Simulation summary

formula	case	theory	remark	infrared intensity (per cell, field normal to the surface) [km/mol]
otherwise H-passivated Si(001)-(2×1) surface	band of the antisymmetric Si-H stretch of SiH3 bonded to Ge (2 modes per cell) at the reacting site after the step Si2H6(g) → SiH3* + SiH3* (at neighbouring atoms of two dimers in one row (bare Si and bare Ge)), simulation cell of 2.4 nm²	r2SCAN+rVV10	not checked against measurements; this method's intensities are noisy on Si and Ge, and weak ones by twofold or more; the product may have lower forms	2.9
amorphous SiO2 with 4.1 OH per nm²	band of the C-C stretch of CH bonded to two C and Hf (the higher in wavenumber of 2 such; 2 modes per cell) at the reacting site before the step O-H* + O-Hf(C5H5)(NMe2)2* → (O)2Hf(C5H5)(NMe2)* + HNMe2 (earlier: HfCp(NMe2)3 binds at O-H and loses NMe2 as HNMe2), 1.5 nm² cell	rev-vdW-DF2	not checked against measurements; one small patch, and a learned potential made the glass	0.0